Relaxed structures from a DFT study of these cases:
- an O vacancy with added H near the interface of amorphous HfO2 on amorphous In3GaZn2O8
- an O vacancy near the interface of amorphous HfO2 on amorphous In3GaZn2O8

They can include metastable forms and reference structures, such as a clean host or a free molecule. Learned potentials proposed many of the starting structures, and made any amorphous part.

A periodic cell (Ga10HHf40In30O159Zn20, charge +3), relaxed in r2SCAN:
260
Lattice="11 0 0 0 11 0 0 0 26.6804" pbc="T T T"
O 4.389 5.728 0.347
In 1.734 9.233 0.275
O 5.083 10.978 0.517
Ga 0.847 4.06 0.733
O 3.485 8.249 0.743
In 9.637 1.808 0.928
O 10.511 5.364 0.896
Zn 5.049 1.844 1.074
O 0.425 7.752 1.138
O 7.009 5.282 1.421
Zn 6.918 7.372 1.433
O 7.419 9.635 1.496
O 8.869 7.324 1.631
In 9.632 9.371 1.782
O 0.601 2.595 1.916
O 0.716 10.179 1.921
In 1.883 0.924 1.995
O 1.96 5.045 1.953
In 4.862 9.495 1.973
In 3.655 6.501 2.105
Zn 7.213 0.392 2.28
In 8.891 5.218 2.306
O 9.248 0.382 2.443
O 3.573 2.126 2.444
Zn 5.892 4.107 2.419
Ga 0.745 6.424 2.415
O 6.417 2.256 2.459
O 9.161 3.163 2.74
O 5.385 7.597 2.767
O 3.127 10.383 2.978
Zn 3.014 3.787 3.255
O 2.116 7.29 3.359
O 4.589 5.011 3.478
O 5.763 10.689 3.571
O 10.521 5.844 3.652
In 1.553 9.211 3.738
Zn 4.226 0.845 3.861
Zn 7.737 2.43 3.876
O 10.293 9.068 3.906
In 10.997 3.359 3.957
O 7.91 5.592 4.217
O 0.715 1.24 4.264
In 9.95 0.12 4.457
In 5.762 6.575 4.63
In 9.23 7.34 4.574
O 7.994 0.661 4.834
O 1.838 3.953 4.751
O 7.289 8.064 4.882
In 6.63 9.903 5.316
O 3.505 1.271 5.559
O 7.002 3.078 5.575
O 9.773 3.6 5.635
Ga 8.066 4.608 5.811
O 3.845 6.957 5.77
O 1.857 9.364 5.853
In 2.579 5.306 6.121
In 1.535 0.97 6.22
O 6.313 5.48 6.296
O 10.572 0.033 6.51
O 9.992 7.727 6.471
O 4.809 9.677 6.527
Ga 3.357 8.499 6.636
Zn 5.42 3.576 6.733
In 7.653 1.42 6.773
Zn 0.162 9.168 6.891
Ga 4.305 0.412 6.982
O 7.541 10.352 7.16
O 5.644 1.542 7.445
O 3.711 4.153 7.396
O 8.791 5.142 7.521
O 1.027 5.531 7.466
In 10.668 3.924 7.564
O 0.786 2.153 7.884
Ga 9.231 6.919 7.884
O 2.785 0.269 8
O 8.932 2.251 8.115
Zn 6.322 6.073 8.074
O 2.922 8.118 8.443
In 10.215 0.615 8.613
O 6.199 3.966 8.577
O 7.617 7.46 8.553
O 0.289 9.75 8.806
Zn 1.427 6.702 8.992
In 7.129 9.449 8.967
Zn 2.19 1.985 9.194
O 10.432 7.038 9.303
Zn 5.756 1.809 9.404
In 8.091 3.832 9.377
In 4.199 4.461 9.428
In 2.269 9.867 9.579
O 10.163 4.288 9.738
O 5.396 6.182 9.765
O 8.947 10.1 9.814
O 3.983 2.431 9.863
O 6.239 0.036 10.062
O 2.73 5.855 10.264
Ga 10.363 8.84 10.318
In 4.038 7.559 10.512
O 10.034 1.355 10.595
O 7.218 2.436 10.629
O 1.912 0.608 10.658
O 6.075 8.625 10.696
Ga 9.803 5.966 10.799
O 1.212 8.214 10.798
O 1.695 3.168 11.025
O 8.081 5.21 11.048
In 8.148 0.619 11.244
O 3.66 9.494 11.157
In 6.98 6.898 11.273
O 9.093 7.69 11.33
In 10.678 3.146 11.469
Ga 5.364 10.234 11.571
In 3.299 1.877 11.849
Zn 0.456 0.428 11.871
In 2.11 4.907 12.068
O 4.119 3.995 12.18
O 10.851 5.259 12.183
O 10.615 9.752 12.195
O 5.227 1.114 12.344
Zn 6.328 2.836 12.273
O 5.045 6.868 12.47
O 7.502 10.216 12.702
In 1.187 8.385 12.872
O 10.742 1.767 13.075
O 7.696 1.778 13.234
In 8.984 8.765 13.171
Ga 4.776 5.274 13.279
O 2.403 0.936 13.489
H 7.273 4.8 13.52
O 2.191 6.523 13.467
O 5.069 9.93 13.547
O 6.428 4.336 13.627
O 7.468 7.4 13.713
O 1.276 3.93 13.922
Zn 5.699 8.145 13.88
O 10.561 7.543 13.952
Hf 6.39 0.468 14.194
Zn 9.277 1.405 14.33
Hf 0.166 5.617 14.326
Zn 3.315 10.431 14.307
Hf 1.113 1.976 14.728
O 2.178 8.807 14.714
O 4.249 5.298 15.038
O 5.112 1.972 15.084
O 9.398 5.273 15.192
O 8.156 0.179 15.325
Zn 7.983 6.65 15.408
Hf 3.052 7.044 15.433
O 0.524 0.098 15.457
O 10.307 2.569 15.518
O 4.855 8.003 15.622
Hf 5.67 3.854 15.812
O 1.317 6.03 15.978
O 2.426 2.409 16.214
O 5.884 10.805 16.183
O 7.404 2.692 16.265
O 3.127 10.706 16.28
O 6.853 5.355 16.412
Hf 9.113 3.762 16.563
Hf 1.311 9.832 16.655
Hf 4.326 1.18 16.875
O 7.658 7.902 16.921
Hf 7.786 0.789 17.226
Hf 5.801 8.94 17.17
O 10.786 8.194 17.349
O 4.643 3.421 17.387
O 2.582 7.812 17.355
O 0.119 4.183 17.568
O 9.497 10.666 17.681
Hf 1.983 3.324 17.913
Hf 0.876 6.552 17.93
O 9.207 2.123 18.164
O 8.703 4.806 18.199
O 5.956 1.258 18.312
Hf 9.045 8.764 18.317
Hf 7.04 6.037 18.369
O 5.348 7.394 18.42
O 4.517 9.9 18.501
O 7.228 9.976 18.457
O 1.279 10.697 18.478
O 3.339 1.864 18.666
O 2.255 5.137 18.809
O 0.846 2.163 19.095
Hf 10.468 0.569 19.237
O 6.02 4.775 19.358
Hf 3.677 8.155 19.442
Hf 5.238 2.969 19.487
Hf 10.093 3.705 19.45
O 8.327 7.201 19.487
O 10.726 5.885 19.569
O 1.539 7.667 19.723
O 10.055 9.422 19.96
Hf 5.927 10.72 20.018
Hf 2.498 0.665 20.108
O 6.831 2.392 20.513
O 4.518 1.025 20.719
O 9.816 1.956 20.68
O 8.719 4.505 20.71
O 3.658 6.581 20.724
O 2.712 9.698 20.73
Hf 1.566 5.726 20.76
O 5.09 9.047 20.897
O 0.614 0.174 21.003
O 0.502 3.97 21.058
O 4.293 3.682 21.163
Hf 9.307 6.348 21.166
Hf 0.701 9.065 21.217
O 7.385 10.626 21.328
O 2.289 1.907 21.723
O 0.141 6.964 21.906
Hf 7.518 3.452 21.988
Hf 0.293 2.107 22.112
O 8.039 7.606 22.097
Hf 4.445 5.476 22.278
O 6.451 5.177 22.392
O 2.293 5.609 22.616
Hf 3.922 9.117 22.614
Hf 4.157 2.131 22.67
Hf 8.214 9.519 22.667
O 1.98 8.554 22.829
O 10.234 9.384 22.785
O 4.217 0.012 23.113
O 8.902 5.366 23.078
O 6.21 2.333 23.24
O 8.94 2.59 23.256
O 4.834 7.362 23.291
O 0.604 0.649 23.724
O 4.066 4.021 23.655
O 0.466 3.231 23.818
Hf 7.288 6.576 23.82
Hf 1.374 6.872 23.882
O 8.634 10.907 24.242
O 7.29 8.636 24.273
Hf 9.754 4.186 24.54
O 3.217 1.798 24.555
Hf 7.541 1.681 24.674
Hf 10.513 10.228 24.702
O 6.146 0.17 24.923
O 10.951 5.889 24.92
O 3.755 9.177 24.863
O 5.773 5.773 24.993
O 2.821 6.296 25.1
Hf 4.141 0.095 25.269
Hf 1.198 1.866 25.273
O 0.595 8.483 25.252
O 8.063 3.492 25.469
O 8.421 6.248 25.505
Hf 3.875 4.305 25.623
Hf 4.518 7.367 25.606
Hf 7.289 9.877 26.091
O 10.867 0.533 26.207
O 10.618 3.095 26.193
O 9.297 9.128 26.23
O 2.19 3.475 26.29
Zn 6.778 4.658 26.297
O 5.303 3.129 26.364
Hf 10.047 7.087 26.366
O 2.405 0.29 26.526
O 7.944 0.938 26.629
O 6.062 8.269 26.572

A periodic cell (Ga10HHf40In30O159Zn20, charge +1), relaxed in r2SCAN:
260
Lattice="11 0 0 0 11 0 0 0 26.6804" pbc="T T T"
O 4.397 5.722 0.33
In 1.757 9.241 0.296
O 5.116 10.957 0.494
Ga 0.845 4.063 0.735
O 3.516 8.248 0.724
O 10.493 5.347 0.849
In 9.636 1.808 0.937
Zn 5.084 1.821 1.107
O 0.459 7.724 1.112
O 7.017 5.267 1.407
Zn 6.925 7.359 1.431
O 7.428 9.658 1.497
O 8.879 7.324 1.559
In 9.648 9.364 1.79
O 0.604 2.587 1.888
O 1.964 5.044 1.945
O 0.734 10.162 1.92
In 4.873 9.504 1.995
In 1.876 0.926 2.074
In 3.679 6.488 2.102
In 8.905 5.228 2.299
Zn 7.252 0.349 2.441
O 9.278 0.375 2.443
Ga 0.776 6.435 2.427
O 3.599 2.112 2.47
O 6.465 2.24 2.453
Zn 5.941 4.093 2.472
O 9.181 3.171 2.716
O 5.406 7.593 2.743
O 3.141 10.376 2.993
Zn 3.042 3.781 3.286
O 2.153 7.299 3.346
O 4.606 5.012 3.467
O 10.528 5.857 3.63
O 5.762 10.661 3.613
In 1.573 9.206 3.792
Zn 4.235 0.832 3.923
Zn 7.785 2.458 3.887
O 10.303 9.047 3.892
In 0.01 3.362 3.965
O 7.902 5.592 4.195
O 0.754 1.243 4.25
In 9.981 0.105 4.474
In 5.758 6.591 4.644
In 9.238 7.337 4.603
O 8.011 0.658 4.816
O 1.847 3.975 4.759
O 7.294 8.069 4.871
In 6.644 9.893 5.386
O 3.549 1.25 5.626
O 6.996 3.09 5.559
O 9.77 3.64 5.625
Ga 8.052 4.627 5.814
O 3.868 6.976 5.777
O 1.877 9.323 5.898
In 2.571 5.343 6.141
In 1.56 1.01 6.247
O 6.316 5.489 6.304
O 10.615 0.026 6.512
O 9.972 7.752 6.498
O 4.841 9.679 6.603
Zn 5.411 3.57 6.739
Ga 3.392 8.5 6.687
In 7.63 1.431 6.761
Zn 0.188 9.158 6.926
Ga 4.325 0.406 7.102
O 7.585 10.378 7.21
O 3.716 4.183 7.393
O 5.65 1.595 7.481
O 8.773 5.156 7.533
O 1.019 5.579 7.492
In 10.677 3.955 7.556
O 0.783 2.179 7.911
Ga 9.148 6.956 7.885
O 2.742 0.257 8.025
O 8.947 2.266 8.076
Zn 6.305 6.076 8.097
O 7.536 7.517 8.543
O 2.966 8.124 8.505
In 10.173 0.604 8.579
O 6.201 4.013 8.592
O 0.233 9.749 8.865
Zn 1.375 6.733 9.038
In 6.97 9.479 9.001
Zn 2.177 1.97 9.243
In 8.078 3.771 9.336
O 10.321 7.019 9.318
In 4.21 4.47 9.419
Zn 5.716 1.716 9.488
In 2.262 9.839 9.606
O 5.503 10.805 9.726
O 10.112 4.285 9.771
O 5.44 6.182 9.849
O 3.978 2.467 9.866
O 8.81 10.11 9.879
O 2.724 5.838 10.24
Ga 10.287 8.806 10.316
O 10.116 1.317 10.58
O 7.244 2.295 10.61
In 4.037 7.515 10.552
O 2.05 0.577 10.718
Ga 9.746 5.915 10.819
O 1.117 8.102 10.751
O 6.068 8.652 10.888
O 1.691 3.135 11.04
O 8.004 5.051 11.201
In 8.285 0.609 11.37
In 6.942 6.849 11.406
O 9.031 7.616 11.375
O 3.446 9.311 11.41
In 10.695 3.119 11.465
Ga 5.137 10.22 11.523
Zn 0.538 0.402 11.837
In 3.443 1.931 11.877
In 2.122 4.906 12.025
O 4.037 4.016 12.2
O 10.819 5.235 12.21
O 10.635 9.735 12.155
O 5.317 0.981 12.258
Zn 7.089 3.365 12.274
O 4.974 6.809 12.546
In 1.271 8.417 12.803
O 7.648 10.259 12.829
O 10.794 1.707 13.069
O 7.814 1.845 13.237
In 9.029 8.739 13.203
Ga 4.845 5.168 13.326
O 2.5 0.992 13.519
O 2.11 6.506 13.487
O 5.087 9.944 13.61
O 7.437 7.439 13.704
O 6.438 4.36 13.791
Zn 5.64 8.153 13.841
O 1.306 3.941 13.93
O 10.605 7.558 13.965
Hf 6.402 0.509 14.12
H 8.687 4.845 14.246
Hf 0.256 5.655 14.276
Zn 3.335 10.435 14.309
Zn 9.372 1.318 14.357
Hf 1.17 2.005 14.691
O 2.193 8.811 14.718
O 9.235 5.187 14.978
O 5.117 1.958 15.079
O 4.184 5.294 15.079
O 8.157 0.228 15.347
Zn 7.711 6.677 15.396
Hf 3.067 7.035 15.439
O 0.524 0.13 15.46
O 10.342 2.628 15.463
O 4.869 7.983 15.644
Hf 5.69 3.868 15.748
O 1.287 6.048 15.991
O 2.44 2.399 16.219
O 5.912 10.816 16.19
O 7.394 2.704 16.313
O 3.139 10.711 16.295
O 6.779 5.396 16.477
Hf 9.137 3.655 16.631
Hf 1.328 9.856 16.635
Hf 4.346 1.199 16.863
O 7.66 7.93 16.931
Hf 7.753 0.771 17.222
Hf 5.796 8.958 17.168
O 4.63 3.409 17.375
O 2.608 7.796 17.369
O 10.802 8.217 17.36
O 0.157 4.175 17.563
O 9.487 10.699 17.7
Hf 2.042 3.335 17.909
Hf 0.899 6.577 17.941
O 9.234 2.168 18.141
O 8.787 4.915 18.112
O 5.951 1.257 18.322
Hf 9.056 8.781 18.321
Hf 7.06 6.058 18.398
O 5.377 7.416 18.451
O 4.523 9.908 18.511
O 7.23 9.981 18.471
O 1.283 10.713 18.473
O 3.35 1.861 18.675
O 2.274 5.154 18.816
O 0.873 2.186 19.096
Hf 10.493 0.586 19.24
O 6.05 4.772 19.358
Hf 5.245 2.976 19.473
Hf 10.158 3.748 19.456
O 8.36 7.234 19.502
Hf 3.698 8.17 19.452
O 10.759 5.897 19.576
O 1.559 7.685 19.733
O 10.074 9.447 19.957
Hf 5.937 10.733 20.027
Hf 2.509 0.682 20.119
O 6.849 2.399 20.494
O 8.707 4.529 20.636
O 4.529 1.04 20.725
O 9.836 1.987 20.662
O 3.679 6.591 20.728
O 2.725 9.716 20.733
Hf 1.597 5.746 20.767
O 5.106 9.06 20.907
O 0.621 0.189 21.006
O 0.512 3.994 21.07
O 4.299 3.696 21.15
Hf 9.331 6.351 21.174
Hf 0.717 9.079 21.224
O 7.4 10.634 21.328
O 2.294 1.923 21.729
O 0.164 6.975 21.903
Hf 7.553 3.461 21.967
Hf 0.293 2.116 22.133
O 8.064 7.604 22.095
Hf 4.468 5.483 22.284
O 6.471 5.179 22.376
O 2.314 5.62 22.618
Hf 3.942 9.125 22.629
Hf 4.173 2.143 22.669
Hf 8.236 9.522 22.663
O 2.003 8.564 22.825
O 10.258 9.381 22.779
O 8.919 5.341 23.032
O 4.22 0.027 23.107
O 6.234 2.343 23.202
O 8.982 2.591 23.224
O 4.864 7.364 23.28
O 0.612 0.661 23.723
O 4.088 4.027 23.65
O 0.49 3.244 23.816
Hf 7.301 6.58 23.817
Hf 1.394 6.885 23.891
O 8.664 10.918 24.202
O 7.307 8.645 24.257
Hf 9.77 4.198 24.543
Hf 7.567 1.675 24.644
O 3.235 1.815 24.551
Hf 10.526 10.227 24.712
O 3.798 9.182 24.848
O 6.163 0.18 24.896
O 10.971 5.894 24.898
O 5.792 5.768 24.985
O 2.843 6.305 25.087
O 0.618 8.491 25.246
Hf 4.155 0.107 25.273
Hf 1.211 1.86 25.29
O 8.049 3.507 25.41
O 8.458 6.233 25.453
Hf 3.882 4.295 25.624
Hf 4.543 7.368 25.615
Hf 7.292 9.902 26.108
O 10.885 0.52 26.205
O 10.611 3.076 26.169
O 9.302 9.137 26.208
O 2.181 3.495 26.271
Zn 6.764 4.622 26.303
O 5.292 3.103 26.361
Hf 10.059 7.093 26.362
O 2.424 0.296 26.509
O 6.105 8.253 26.547
O 7.982 0.948 26.57

A periodic cell (Ga10HHf40In30O159Zn20, charge +1), relaxed in r2SCAN:
260
Lattice="11 0 0 0 11 0 0 0 26.6804" pbc="T T T"
O 4.395 5.741 0.333
In 1.746 9.254 0.286
O 5.091 10.987 0.518
Ga 0.856 4.073 0.736
O 3.503 8.266 0.731
In 9.64 1.825 0.944
O 10.519 5.378 0.888
Zn 5.072 1.851 1.106
O 0.433 7.771 1.126
O 7.021 5.293 1.414
Zn 6.925 7.385 1.429
O 7.433 9.665 1.492
O 8.877 7.347 1.593
In 9.644 9.394 1.79
O 0.61 2.607 1.91
O 0.73 10.196 1.924
O 1.967 5.055 1.95
In 4.862 9.519 1.993
In 1.886 0.943 2.052
In 3.671 6.507 2.098
In 8.903 5.252 2.312
Zn 7.233 0.387 2.365
Ga 0.76 6.446 2.407
O 9.261 0.405 2.466
O 3.593 2.13 2.47
O 6.467 2.273 2.454
Zn 5.936 4.118 2.458
O 9.177 3.193 2.727
O 5.395 7.614 2.746
O 3.131 10.391 2.998
Zn 3.043 3.798 3.285
O 2.136 7.319 3.319
O 4.604 5.029 3.457
O 10.526 5.898 3.642
O 5.768 10.705 3.586
In 1.553 9.22 3.77
Zn 4.221 0.838 3.928
Zn 7.781 2.455 3.902
O 10.292 9.097 3.889
In 0.007 3.39 3.97
O 7.904 5.641 4.192
O 0.725 1.276 4.271
In 9.962 0.141 4.504
In 5.755 6.624 4.64
In 9.232 7.377 4.596
O 1.849 3.991 4.756
O 7.287 8.123 4.842
O 8.004 0.691 4.871
In 6.637 9.944 5.371
O 3.507 1.31 5.595
O 7.005 3.116 5.561
O 9.776 3.671 5.611
O 3.843 6.985 5.727
Ga 8.054 4.662 5.804
O 1.841 9.276 5.852
In 2.567 5.353 6.153
In 1.529 1.131 6.277
O 6.294 5.511 6.277
O 10.61 0.08 6.525
O 9.943 7.868 6.469
O 4.781 9.726 6.463
Ga 3.376 8.512 6.637
Zn 5.428 3.604 6.744
In 7.585 1.485 6.831
Zn 0.207 9.218 6.949
Ga 4.265 0.421 7.069
O 7.489 10.434 7.225
O 3.742 4.224 7.382
O 8.769 5.269 7.446
O 5.577 1.624 7.462
O 1.006 5.612 7.464
In 10.602 4.019 7.607
Ga 9.12 7.046 7.847
O 2.665 0.254 7.937
O 0.781 2.266 7.928
O 9 2.338 8.015
Zn 6.393 6.064 8.099
O 2.977 8.13 8.442
O 7.497 7.606 8.469
In 10.149 0.641 8.604
O 6.276 4.074 8.585
O 0.272 9.809 8.861
Zn 1.374 6.742 9.024
In 6.902 9.533 9.021
O 10.311 7.085 9.251
Zn 1.996 2.087 9.407
In 4.288 4.478 9.399
Zn 5.514 1.526 9.5
In 8.06 3.634 9.506
In 2.346 9.858 9.551
O 5.103 10.608 9.559
O 10.086 4.324 9.741
O 5.428 6.256 9.809
O 8.808 10.117 9.809
O 3.887 2.515 9.864
O 7.229 1.885 10.215
O 2.725 5.755 10.191
Ga 10.315 8.821 10.267
O 10.162 1.326 10.593
In 3.964 7.447 10.587
O 1.2 8.064 10.641
O 2.145 0.549 10.723
Ga 9.774 5.938 10.756
O 6.129 8.747 10.922
O 7.986 5.149 11.127
O 1.486 3.035 11.21
O 9.039 7.649 11.321
In 8.313 0.606 11.364
In 6.956 6.919 11.378
O 3.39 9.21 11.483
Ga 5.033 10.169 11.499
Zn 0.552 0.398 11.728
In 10.431 3.157 11.782
In 3.462 1.944 11.897
In 2.03 4.877 11.987
O 10.716 9.674 12.039
O 10.986 5.593 12.142
O 5.294 0.896 12.153
O 3.94 4.012 12.246
O 5.033 6.787 12.514
Zn 7.987 3.727 12.737
In 1.327 8.349 12.728
O 7.775 10.284 12.874
O 10.835 1.408 13.195
O 7.735 1.821 13.213
In 9.096 8.727 13.163
Ga 4.912 5.125 13.271
O 2.21 6.483 13.482
O 2.633 0.991 13.583
O 5.13 9.904 13.598
O 7.494 7.439 13.695
O 6.508 4.39 13.806
Zn 5.701 8.112 13.863
O 1.05 3.867 13.962
O 10.662 7.671 14.024
Hf 6.393 0.494 14.098
Zn 9.307 1.131 14.256
Hf 0.184 5.708 14.271
Zn 3.391 10.362 14.348
Hf 1.228 1.921 14.635
O 2.22 8.796 14.7
O 5.14 1.961 15.049
O 4.269 5.283 15.052
O 9.459 5.267 15.208
Zn 7.909 6.568 15.312
O 8.12 0.188 15.376
Hf 3.085 6.987 15.385
O 0.578 0.141 15.582
O 4.874 7.976 15.634
O 10.263 2.361 15.678
Hf 5.743 3.851 15.703
O 1.342 6.021 15.975
O 2.448 2.408 16.21
O 5.881 10.816 16.194
H 10.378 1.662 16.344
O 7.43 2.68 16.302
O 3.167 10.7 16.324
O 6.993 5.277 16.469
Hf 9.048 3.856 16.611
Hf 1.387 9.795 16.665
Hf 4.361 1.219 16.845
O 7.65 7.877 16.917
Hf 5.807 8.95 17.141
Hf 7.762 0.793 17.241
O 4.701 3.397 17.357
O 2.603 7.797 17.369
O 10.797 8.179 17.363
O 0.105 4.158 17.558
O 9.499 10.666 17.686
Hf 1.992 3.314 17.893
Hf 0.904 6.551 17.911
O 9.236 2.11 18.176
O 5.95 1.246 18.33
O 8.699 4.769 18.282
Hf 9.046 8.753 18.29
Hf 7.025 6.061 18.378
O 5.362 7.388 18.42
O 4.53 9.873 18.523
O 7.234 9.963 18.464
O 1.3 10.646 18.509
O 3.347 1.882 18.671
O 2.265 5.121 18.802
O 0.855 2.129 19.071
Hf 10.479 0.534 19.255
O 6.016 4.797 19.38
Hf 3.687 8.143 19.428
Hf 5.241 2.981 19.454
Hf 10.125 3.673 19.461
O 8.35 7.189 19.48
O 10.751 5.864 19.569
O 1.552 7.658 19.73
O 10.056 9.409 19.958
Hf 5.93 10.702 20.013
Hf 2.516 0.654 20.093
O 6.844 2.416 20.494
O 4.532 1.018 20.715
O 9.843 1.929 20.693
Hf 1.584 5.713 20.749
O 3.67 6.564 20.713
O 2.736 9.687 20.735
O 8.779 4.479 20.755
O 5.113 9.032 20.913
O 0.637 0.156 21.013
O 0.546 3.941 21.053
O 4.302 3.678 21.159
Hf 9.327 6.342 21.16
Hf 0.72 9.054 21.207
O 7.398 10.635 21.321
O 2.305 1.891 21.717
O 0.154 6.955 21.904
Hf 7.514 3.455 21.981
Hf 0.317 2.094 22.12
O 8.055 7.607 22.084
Hf 4.457 5.474 22.27
O 6.464 5.186 22.386
O 2.304 5.61 22.612
Hf 3.935 9.121 22.612
Hf 4.168 2.129 22.66
Hf 8.235 9.522 22.651
O 1.992 8.552 22.826
O 10.254 9.381 22.783
O 4.232 0.017 23.113
O 8.917 5.388 23.089
O 6.218 2.331 23.233
O 8.947 2.6 23.25
O 4.842 7.362 23.289
O 0.626 0.651 23.732
O 4.08 4.022 23.651
O 0.475 3.229 23.819
Hf 7.301 6.589 23.818
Hf 1.384 6.874 23.878
O 8.651 10.919 24.218
O 7.307 8.651 24.258
Hf 9.765 4.191 24.536
O 3.227 1.804 24.55
Hf 7.559 1.687 24.666
Hf 10.523 10.231 24.702
O 6.158 0.182 24.923
O 10.962 5.895 24.918
O 3.772 9.188 24.858
O 5.786 5.776 24.988
O 2.833 6.305 25.091
O 0.61 8.493 25.248
Hf 4.152 0.106 25.274
Hf 1.209 1.867 25.29
O 8.065 3.508 25.454
O 8.427 6.27 25.502
Hf 3.888 4.309 25.62
Hf 4.53 7.377 25.604
Hf 7.301 9.896 26.096
O 10.873 0.537 26.206
O 10.623 3.101 26.192
O 9.307 9.147 26.219
O 2.194 3.493 26.28
Zn 6.779 4.659 26.302
O 5.302 3.127 26.369
Hf 10.053 7.104 26.364
O 2.415 0.307 26.526
O 7.976 0.951 26.603
O 6.085 8.276 26.554
